| crystal | system | functional | remark | vertical charge transition level above the Si VBM (charge -1 → 0) [eV] | structural relaxation energy after vertical charging, q = -1 to q = 0 [eV] | mass-weighted displacement ΔQ between charge states 0 and -1 [amu^½ Å] |
|---|---|---|---|---|---|---|
| interstitial H near the interface of SiO2 on Si(110) | 2.2 Å into the Si from interface 1, bonded to 2 Si at charge +1, bonded to 1 Si at charge -1 | DFT-HSE06 | one site in one model; a metastable level; this method missed its lab check; includes rebonding | 0.22 | 0.40 | 4.8 |